Calculated properties

bare Ru(0001), band of the antisymmetric Pt-C stretch of CH3 bonded to Pt (2 modes per cell) at the reacting site after the step Pt(MeCp)Me3 → C9H15Pt* + H* (Pt(MeCp)Me3 dissociates at a C-H bond of the ring's methyl), 1.0 nm² cell | r2SCAN+rVV10 (remark: such values missed their lab check in r2SCAN+rVV10; the product may have lower forms) | min. harmonic freq. in the band: 564 cm-1 | harmonic vibrational frequency of the band's highest mode: 569 cm-1
alpha-quartz SiO2(10-10) carrying 7.6 vicinal silanols per square nanometre, band of the Si-O stretch of OH bonded to Si (the lower in wavenumber of 2 such; 3 modes per cell) at the reacting site before the step O-H* + HfCl4 → O-HfCl3* + HCl, 1.3 nm² cell | r2SCAN+rVV10 (remark: such values missed their lab check in r2SCAN+rVV10) | min. harmonic freq. in the band: 901 cm-1 | harmonic vibrational frequency of the band's highest mode: 912 cm-1
clean (111) surface of copper, band of the bend of CH bonded to two C and Cu (mixed with the C-C stretch of CH bonded to two C and Cu; the 4th highest in wavenumber of 8 such; 2 modes per cell) at the reacting site after the step RuCp2 → Ru(C5H5)* + C5H5*, 0.9 nm² cell | r2SCAN+rVV10 (remark: such values missed their lab check in r2SCAN+rVV10; the product may have lower forms) | min. harmonic freq. in the band: 984 cm-1 | harmonic vibrational frequency of the band's highest mode: 1005 cm-1
(10-10) face of AlN whose topmost Al atoms each carry one OH and whose topmost N atoms each carry one H, band of the antisymmetric Al-N stretch of NH bonded to three Al (2 modes per cell) at the reacting site before the step O-H* + MoO2Cl2 → O-MoO2Cl* + HCl, 0.9 nm² cell | r2SCAN+rVV10 (remark: less sure, as it couples to atoms that were held) | min. harmonic freq. in the band: 647 cm-1 | harmonic vibrational frequency of the band's highest mode: 664 cm-1
(0001)-oriented α-Al2O3 with a bare surface, band of the symmetric C-H stretch of CH3 bonded to Si (2 modes per cell) at the reacting site after the step SiMe2(NMe2)2 → SiMe2(NMe2)* + NMe2*, 1.4 nm² cell | r2SCAN+rVV10 (remark: such values missed their lab check in r2SCAN+rVV10; other bonds also changed, which the equation doesn't show; the product may have lower forms) | min. harmonic freq. in the band: 2986 cm-1 | harmonic vibrational frequency of the band's highest mode: 3014 cm-1 | harmonic wavenumber ν̃ probed by a surface-normal electric field: 3008 cm-1 | harmonic frequency for in-plane polarization: 2987 cm-1
hydroxylated hexagonal La2O3(0001) surface with 10.0 OH/nm², band of the O-H stretch of OH bonded to three La (2 modes per cell) at the reacting site before the step O-H* + SiMe3(NMe2) → O-SiMe3* + HNMe2, 1.2 nm² cell | r2SCAN+rVV10 (remark: such values missed their lab check in r2SCAN+rVV10; one of several forms of this termination) | min. harmonic freq. in the band: 3793 cm-1 | harmonic vibrational frequency of the band's highest mode: 3816 cm-1
β-Si3N4(0001) functionalized with NH2 at 6.0/nm² and NH at 6.0/nm², band of the C-H stretch of CH3 bonded to N (mixed with the antisymmetric C-H stretch of CH3 bonded to N; the higher in wavenumber of 2 such; 2 modes per cell) at the reacting site before the step N-Hf(NH2)(NMe2)2* + NH3 → N-Hf(NH2)2(NMe2)* + HNMe2 (earlier: Hf(NMe2)4 binds at N-H and loses NMe2 as HNMe2, then NH3 replaces the grafted group's NMe2 with NH2, releasing HNMe2), 1.5 nm² cell | r2SCAN+rVV10 (remark: such values missed their lab check in r2SCAN+rVV10) | min. harmonic freq. in the band: 3065 cm-1 | harmonic vibrational frequency of the band's highest mode: 3081 cm-1 | harmonic wavenumber ν̃ probed by a surface-normal electric field: 3081 cm-1 | harmonic frequency for in-plane polarization: 3067 cm-1